Simulation summary

Compound	Space group	Functional	Energy of mixing ΔE_mix (reference states: NiCu2 and NiAg2, both in space group I4/mmm) [meV atom⁻¹]
NiCuAg	Cmcm	PBEsol	50.79